Calculations on the reaction O-H* + AlEt3 → O-AlEt2* + C2H6 (first ligand exchange) on hydroxylated monoclinic HfO2(001), with 7.6 bridging OH per nm² (computational cell spanning 1.06 nm^2) with HSE06-D3(BJ)//r2SCAN+rVV10 yield an E_LUMO − E_vac of the slab after reaction, with any gaseous byproduct removed of -1.91 eV. Calculations on a Sb atom (in C6H18SbSi2Sn; bonded to 2 Si and Sn) of the adsorbed product of the step O-SnCl* + Sb(SiMe3)3 → O-Sn(Sb(SiMe3)2)* + SiMe3Cl (earlier: SnCl2 binds at O-H and loses Cl as HCl) on α-cristobalite SiO2(101) slab with single (Q3) silanols at a coverage of 4.9 nm⁻² (adsorbed at a surface density of 0.61 × 10¹⁴ per cm²) with PBEsol ΔSCF on r2SCAN+rVV10 geometries (remark: its lab check passed, but had no case like this; its calibration, in a metal, may not carry over; the product may have lower forms) yield an EB(Sb 3d5/2) (adsorbate-free surface E_vac = 0, calibrated to one experimental line) of 532.69 eV.